Computed values

According to HSE06, NaSbSe₂ [C2/m] has an a of 7.104 Å, a b lattice parameter of 4.101 Å, a cell length c of 7.430 Å, a ρ_calc of 4.899 g/cm3, a mean nearest-neighbor separation of 2.912 Å and an average distance between Se and its 6 nearest neighbours of 2.953 Å. Measurements on NaSbSe2 (β, NaCl type, high-temperature modification, Fm-3m) find a density of 4.68 g/cm³ (directly measured, not X-ray density). At the PBEsol level, Ir substituting for Co (next to 4 Co and 8 Fe) in MnFe5Co2Ni2 [P4mm] (10% Ir) (remark: doubtful) shows an a of 2.451 Å, a cell length c of 17.57 Å, a ⟨d⟩ from the doped site to its 12 NNs of 2.509 Å and a volume change per atom of 0.483 %. According to r2SCAN, LaZn5Ga2 [Immm] has an a of 4.101 Å, a b lattice parameter of 7.105 Å and a cell length c of 9.787 Å. At the r2SCAN level, Sb_Ge in TaGe₂ [P3₂12] (substituted fraction x = 1/18) shows an a of 5.002 Å, a cell length c of 6.776 Å, a ⟨d⟩ from the doped site to its 10 NNs of 2.862 Å and a volume change per atom of 1.757 %. According to PBEsol, Si6CGe5 [C222] has an a of 5.334 Å, a b lattice parameter of 15.93 Å and a cell length c of 5.343 Å. According to r2SCAN, Ra₂NaO₆At [Fm3̄m] has an a of 8.644 Å. At the r2SCAN level, Si_C (site 1 of 2) in NbHf₄C₂N₃ [Cm] (substituted fraction x = 1/6) shows an a of 10.30 Å, a b lattice parameter of 4.593 Å, a cell length c of 7.262 Å, a ⟨d⟩ from the doped site to its 6 NNs of 2.425 Å and a volume change per atom of 3.426 %. At the r2SCAN level, a free-standing 2D crystal of AlGaSe₂ shows an a of 3.760 Å and a distance between the outermost atomic planes of 4.791 Å. At the r2SCAN level, Ge substituting for As (next to 4 Y and 2 Zr) in Y3ZrAs4 [Cmmm] (1 in 16) shows an a of 8.112 Å, a b lattice parameter of 11.44 Å, a cell length c of 4.037 Å, a ⟨d⟩ from the doped site to its 6 NNs of 2.842 Å and a volume change per atom of 0.234 %. At the r2SCAN level, Ga₂ZnCu₉ [P4/mmm] shows an a of 3.633 Å and a cell length c of 10.97 Å. At the r2SCAN level, HgCd₅S₂Se₄ [P3] shows an a of 7.418 Å and a cell length c of 6.992 Å. At the r2SCAN level, Mo₅Ta₇ [Cmmm] shows an a of 6.490 Å, a b lattice parameter of 19.45 Å and a cell length c of 3.213 Å. According to PBEsol, Sb_Sn in Sn₂Pb₅Se₇ [P1̄] (substituted fraction x = 1/4) has an a of 6.061 Å, a b lattice parameter of 7.425 Å, a cell length c of 9.578 Å, a ⟨d⟩ from the doped site to its 6 NNs of 2.927 Å and a volume change per atom of 0.172 %. At the r2SCAN level, Au_Pd (10-fold site) in Pd₂Co₂Ti₃As₄ [Pm] (substituted fraction x = 1/6) shows an a of 6.294 Å, a b lattice parameter of 3.778 Å, a cell length c of 7.198 Å, a ⟨d⟩ from the doped site to its 10 NNs of 2.813 Å and a volume change per atom of 0.773 %. According to r²SCAN+rVV10, Ti_Bi in CrBiS₃ [P1̄] (substituted fraction x = 1/6) has an a of 3.667 Å, a b lattice parameter of 6.495 Å, a cell length c of 8.968 Å, a ⟨d⟩ from the doped site to its 3 NNs of 2.408 Å and a volume change per atom of -2.519 %. At the r²SCAN+D3(BJ) level, Sc_In (site 1 of 2) in epsilon-InSe (substituted fraction x = 1/16) shows an a of 4.037 Å, a cell length c of 16.75 Å, a ⟨d⟩ from the doped site to its 4 NNs of 2.661 Å and a volume change per atom of -0.073 %. At the r2SCAN level, Au₈Cr [I4/mmm] shows an a of 8.725 Å and a cell length c of 4.098 Å. At the r²SCAN+D3(BJ) level, C substituting for S in cinnabar (HgS) [P3221] (1 in 12) shows an a of 4.128 Å, a cell length c of 9.406 Å, a ⟨d⟩ from the doped site to its 2 NNs of 2.112 Å and a volume change per atom of -3.215 %. According to r2SCAN, Se_As in SnCdPAs [I2₁2₁2₁] (substituted fraction x = 1/8) has an a of 5.991 Å, a b lattice parameter of 6.083 Å, a cell length c of 11.92 Å, a ⟨d⟩ from the doped site to its 4 NNs of 2.730 Å and a volume change per atom of 0.966 %. According to r2SCAN, CuGe₂P₃ [Imm2] has an a of 3.784 Å, a b lattice parameter of 11.31 Å, a cell length c of 5.366 Å, a ρ_calc of 4.365 g/cm3, a mean nearest-neighbor separation of 2.270 Å and a min. internuclear distance of 2.252 Å. As measured, CuGe2P3 (phase not stated) has a density of 4.318 g/cm³. At the PBEsol level, Cu substituting for Mg in MgFe2 [Fd-3m] (1 in 8) shows an a of 6.734 Å, a ⟨d⟩ from the doped site to its 16 NNs of 2.794 Å and a volume change per atom of -1.071 %. At the r2SCAN level, Pd_Si (site 6 of 8) in 24R-SiC [R3m] (3.12% Pd-doped) shows an a of 3.086 Å, a cell length c of 60.69 Å, a ⟨d⟩ from the doped site to its 4 NNs of 2.069 Å and a volume change per atom of 0.913 %. At the r2SCAN level, Ni substituting for Ga in wolframite-type GaTaO4 [P2/c] (12.5% Ni) shows an a of 4.589 Å, a b lattice parameter of 5.575 Å, a cell length c of 4.973 Å, a ⟨d⟩ from the doped site to its 6 NNs of 1.996 Å and a volume change per atom of 0.021 %. At the r2SCAN level, Pb substituting for Sn in Pd2CuSn [P4/mmm] (12.5% Pb) shows an a of 4.036 Å, a cell length c of 3.801 Å, a ⟨d⟩ from the doped site to its 12 NNs of 2.837 Å and a volume change per atom of 0.785 %.